Nb3Co2KO10 in #123 was studied in PBE+U, where its calculated E_CBM − E_VBM over the mesh k-points only (may exceed the true E_g, taken as 0 if below 0.1 eV) equals 0.00 eV. NiPd2PtSi4 in #6 was studied in PBE, where its formation energy from the elements equals -0.55 eV per atom. Within PBE, A15 Mo3Si (-2% biaxial strain in the (110) plane) is found to have an E_strain of 17.12 meV per atom and a mean in-plane normal stress in the tension-positive convention of -9.463 GPa. Within PET-MAD-S 1.6 (machine-learned potential), CdKSb in #129 is found to have a volume per atom of 32.0 Å³ per atom. D019 MoRh3 in P63/mmc was studied in PBEsol (remark: doubtful: it includes the strain energy of another functional's geometry), where its formation energy from the elements equals -0.26 eV per atom. CuAsF4 in #166 was studied in PBE (remark: doubtful), where its m_h* (harmonic average over directions) equals 5.371 m_e. CdGaInO4 in #160 (+4.5% shear strain between [1-100] and [11-20]) was studied in PET-OMAD-S+D3(BJ) (machine-learned potential), where its E_strain equals 3.265 meV per atom and its shear stress τ equals 1.865 GPa. Within r2SCAN, a 2D form of InCuP2Se6 (+2% uniaxial strain along a shortest lattice vector) is found to have an electron affinity (EA) of 4.36 eV.